DFT results

1. Sc$_7$CoBr$_{12}$ [R-3, No. 148], substitutional selenium impurity at the bromine site (SeBr) (site 1 of 2), 8.33% Se: BEEF-vdW net spin magnetisation per cell 1.001 μB, max. atomic spin moment m$_s$ 0.144 μB
2. MgNb$_2$Rh$_3$ [P4/mmm, No. 123], (110) surface, 6.2 Å film: r2SCAN DOS within ~0.2 eV of E$_F$ 0.826 states/eV per atom
3. Cs$_2$OsCl$_5$Br [I4mm, No. 107], (100) surface, 7.3 Å film: r2SCAN max. atomic spin moment m$_s$ 1.335 μB
4. Ca$_3$Zn$_2$As$_4$ [C2/m, No. 12]: SevenNet-l3i5 (machine-learned potential) E$_f$ -0.86 eV atom⁻¹
5. In$_5$Ga$_2$P$_3$As$_4$ [Cm, No. 8], neutral indium vacancy (VIn) (site 2 of 5), 42-atom cell: TM (remark: doubtful: the moment doesn't fit the electron count, so bands are partly filled on this k-mesh) net spin magnetisation per cell 0.587 μB, max. atomic spin moment m$_s$ 0.117 μB
6. ZnIn2 [Fm-3m], Tl substituting for In, 1 in 16: TM (remark: doubtful) DOS within ~0.4 eV of E$_F$ 0.324 states/eV per atom
7. Ca$_2$CuO$_3$ [Immm, No. 71], substitutional gallium impurity at the copper site (GaCu), 1 in 5: r2SCAN+SOC (remark: doubtful: it includes the strain energy of another functional's geometry) substitutional energy -0.95 eV
8. Co$_5$Al [P-62m, No. 189], neutral cobalt vacancy (VCo) (next to 3 Al and 9 Co), 36-atom cell: PBEsol+DMFT max. long-lived d moment (PM state) 0.769 μB, largest instantaneous d-shell moment m$_{inst}$ 1.593 μB